{"formula": "(2×1) reconstruction of clean Si(001)", "case": "band of the antisymmetric deformation of GeH3 bonded to Ge (2 modes per cell) at the reacting site after the step GeH4(g) → GeH3* + H* (at neighbouring atoms of two dimers in one row (bare Ge and bare Ge)), simulation cell of 2.4 nm²", "xc": "rev-vdW-DF2", "remark": "not checked against measurements; the product may have lower forms", "infrared intensity (per cell, field normal to the surface) [km/mol]": 0.7}
{"formula": "amorphous SiO2 with 4.1 OH per nm²", "case": "band of the bend of OH bonded to Si (mixed with the Si-O stretch of OH bonded to Si; motion of the slab's own bonds; the 3rd highest in wavenumber of 3 such; one mode per cell) at the reacting site after the step O-H* + SiH3(NiPr2) → O-SiH3* + HNiPr2, 1.5 nm² cell", "xc": "rev-vdW-DF2", "remark": "not checked against measurements; one small patch, and a learned potential made the glass; the product may have lower forms; less sure, as it couples to atoms that were held", "infrared intensity (per cell, field normal to the surface) [km/mol]": 36}